Computed values

At the PBE level, Hf3Fe2Si3 (#63) shows a ΔH_f of -0.77 eV per atom. According to PBE, KLaSi4 (Pmmm) (remark: doubtful: it includes the strain energy of another functional's geometry) has a ΔH_f of -0.22 eV per atom. According to PBE, NbZr2GeO8 (P-4m2) (remark: doubtful: it includes the strain energy of another functional's geometry) has a ΔH_f of -2.56 eV per atom. At the SevenNet-l3i5 (machine-learned potential) level, ordered Mg0.5Cd0.5Al2O4 (#216) shows a ΔH_f of -2.69 eV per atom. At the r2SCAN level, Ge2ZrHfO6 (P4/mmm) shows a ΔH_f of -2.26 eV per atom. At the PET-MAD-S 1.6 (machine-learned potential) level, Pb2CdSe3 (P-3m1) shows a ΔH_f of -0.67 eV per atom. At the r2SCAN level, TaGe (Fm-3m) shows a ΔH_f of 0.10 eV per atom. At the MACE-MPA-0 (machine-learned potential) level, BiPb2NbO6 (#38) shows a ΔH_f of -1.77 eV per atom. According to LDA, ordered In0.25Ga0.75Te (#156) has a ΔH_f of -0.28 eV per atom. At the LDA level, LuAg2GaO4 (P1) (remark: doubtful: it includes the strain energy of another functional's geometry) shows a ΔH_f of -1.91 eV per atom. According to RPBE, ScGe2SbS5 (#156) (remark: doubtful: it includes the strain energy of another functional's geometry) has a ΔH_f of -0.58 eV per atom. At the PBE level, ordered LuGa0.5Al0.5O3 (#12) (remark: doubtful: it includes the strain energy of another functional's geometry) shows a ΔH_f of -2.78 eV per atom. At the r2SCAN level, Ba2TiRuO6 (#123) (remark: doubtful) shows a ΔH_f of -2.72 eV per atom. According to PBE+U, RbCuNiF6 (#15) has a ΔH_f of -2.28 eV per atom. At the SevenNet-l3i5 (machine-learned potential) level, Hg2Zn5S6Te (#160) shows a ΔH_f of -0.53 eV per atom. At the LDA level, Pb3S2Te (P-3m1) shows a ΔH_f of -0.51 eV per atom.